Calculated properties

monoclinic VOF in P21/c, #14
functional: LDA
average DOS within approximately ±0.4 eV of the Fermi level: 0.487 states/eV per atom
spin polarization near the Fermi level: 85.38 %
largest local spin magnetic moment μ_spin: 1.884 Bohr magnetons
total energy with respect to the R-3 structure: -40.73 meV per atom

orthorhombic CoRuV2Si2 in Pmn21, #31
functional: WC
average DOS within approximately ±0.4 eV of the Fermi level: 0.930 states/eV per atom

monoclinic Sn4Si4C5Ge3 in Pm, #6, -1.5% biaxial strain in the (100) plane
functional: LDA
average DOS within approximately ±0.4 eV of the Fermi level: 0.142 states/eV per atom

trigonal Al3B3N5P in P3m1, #156
functional: r2SCAN+rVV10
average DOS within approximately ±0.4 eV of the Fermi level: 0.059 states/eV per atom

TaPt3Se8 in P2/m
functional: r²SCAN
remark: doubtful: the average over energy may be far from the value at the Fermi level itself, and can even change the other way
average DOS within approximately ±0.4 eV of the Fermi level: 0.332 states/eV per atom

trigonal Hg2Sb2Te5 in P3m1, #156, P3m1 order with 43% unlike pairs
functional: LDA
average DOS within approximately ±0.4 eV of the Fermi level: 0.461 states/eV per atom

monoclinic PtCoSi2 in Pm, #6, at 12 GPa
functional: AM05
average DOS within approximately ±0.4 eV of the Fermi level: 0.242 states/eV per atom

NbWTi2O8 in Cm, +1% biaxial strain in the (001) plane, other dimensions held
functional: WC
average DOS within approximately ±0.4 eV of the Fermi level: 0.222 states/eV per atom

orthorhombic ordered Zr0.25Ti0.75S2 in C222, #21, -1.5% biaxial strain in the (001) plane, other dimensions held
functional: PBE
average DOS within approximately ±0.4 eV of the Fermi level: 0.228 states/eV per atom
strain energy per atom: 3.859 meV per atom
mean in-plane stress σ_∥ (positive = tensile): -1.753 GPa

rhombohedral Y2Ti4O9 in R3, #146
functional: r²SCAN
average DOS within approximately ±0.4 eV of the Fermi level: 0.460 states/eV per atom

NbTe2 in Pa-3
functional: PBEsol
average DOS within approximately ±0.4 eV of the Fermi level: 1.310 states/eV per atom

cubic AgRbF3 in Pm-3m, #221, started as Pm-3m
functional: PBE
average DOS within approximately ±0.4 eV of the Fermi level: 0.301 states/eV per atom
G_Hill: 20.36 GPa
Hill Young's modulus E_H: 54.50 GPa
elastic stiffness coefficient c11: 94.43 GPa
elastic stiffness coefficient c12: 36.98 GPa
elastic stiffness coefficient c44: 16.13 GPa

TaNbN2 in P-6, -4.5% uniaxial strain along [0001]
functional: TPSS
average DOS within approximately ±0.4 eV of the Fermi level: 0.115 states/eV per atom

trigonal TiSc5N6 in P-3m1, #164
functional: AM05
average DOS within approximately ±0.4 eV of the Fermi level: 0.140 states/eV per atom

BaSrNiAsO6 in P4/nmm
functional: PBEsol
remark: doubtful
average DOS within approximately ±0.4 eV of the Fermi level: 0.426 states/eV per atom

rhombohedral ordered Ta0.75Nb0.25Co2 in R3m, #160, no spin
functional: PBE
average DOS within approximately ±0.4 eV of the Fermi level: 1.431 states/eV per atom

monoclinic WHfO4 in Pc, #7, +0.5% biaxial strain in the (001) plane
functional: LDA
average DOS within approximately ±0.4 eV of the Fermi level: 0.324 states/eV per atom
strain energy per atom: 0.551 meV per atom
mean in-plane stress σ_∥ (positive = tensile): 1.696 GPa

hexagonal MoW2NbS8 in P-6m2, #187
functional: rVV10
average DOS within approximately ±0.4 eV of the Fermi level: 0.196 states/eV per atom

trigonal MoCr2O9 in P-3m1, #164
functional: PBE
average DOS within approximately ±0.4 eV of the Fermi level: 0.514 states/eV per atom
spin polarization near the Fermi level: -12.31 %
largest local spin magnetic moment μ_spin: 0.098 Bohr magnetons

In7CCl12 in R-3
functional: PBE
average DOS within approximately ±0.4 eV of the Fermi level: 0.180 states/eV per atom

WMo3N4 in P-6m2
functional: LDA
average DOS within approximately ±0.4 eV of the Fermi level: 0.390 states/eV per atom

monoclinic Nb2TaN3 in C2/m, #12, at 7.5 GPa
functional: PBE
average DOS within approximately ±0.4 eV of the Fermi level: 0.402 states/eV per atom

trigonal Ni2Co4Fe3Si3 in P-3m1, #164
functional: PBE
average DOS within approximately ±0.4 eV of the Fermi level: 0.879 states/eV per atom
spin polarization near the Fermi level: -49.78 %
largest local spin magnetic moment μ_spin: 2.762 Bohr magnetons

monoclinic Ni4Pt3IrSi8 in Pm, #6, +0.8% uniaxial strain along [100]
functional: PBEsol
average DOS within approximately ±0.4 eV of the Fermi level: 0.274 states/eV per atom
strain energy per atom: 0.668 meV per atom
axial stress under uniaxial loading (tensile positive): 1.921 GPa

simple cubic Sn
functional: PBE+SOC
average DOS within approximately ±0.4 eV of the Fermi level: 0.561 states/eV per atom

thiospinel Ni2FeS4, +1.5% biaxial strain in the (111) plane, other dimensions held
functional: LDA
average DOS within approximately ±0.4 eV of the Fermi level: 0.578 states/eV per atom

monoclinic RhIr3Mn4Si4 in Pm, #6, -2.4% uniaxial strain along [010], other dimensions held
functional: PBE
average DOS within approximately ±0.4 eV of the Fermi level: 0.536 states/eV per atom
spin polarization near the Fermi level: -16.30 %
largest local spin magnetic moment μ_spin: 3.317 Bohr magnetons
strain energy per atom: 7.313 meV per atom
axial stress under uniaxial loading (tensile positive): -6.914 GPa

tetragonal NiCoW8Si2 in P422, #89
functional: PBEsol
average DOS within approximately ±0.4 eV of the Fermi level: 0.559 states/eV per atom

Hf8C5 in R-3m, on the lattice of Ti8C5
functional: rev-vdW-DF2
remark: doubtful: the average over energy may be far from the value at the Fermi level itself, and can even change the other way
average DOS within approximately ±0.4 eV of the Fermi level: 0.364 states/eV per atom

Ge3NbO8 in P-4m2
functional: SCAN
remark: doubtful
average DOS within approximately ±0.4 eV of the Fermi level: 0.203 states/eV per atom

trigonal NbSiC2 in P3m1, #156, -1.6% biaxial strain in the (0001) plane
functional: LDA
average DOS within approximately ±0.4 eV of the Fermi level: 0.391 states/eV per atom

mu-Co6Nb7, +1.5% biaxial strain in the (0001) plane
functional: RPBE
average DOS within approximately ±0.4 eV of the Fermi level: 1.125 states/eV per atom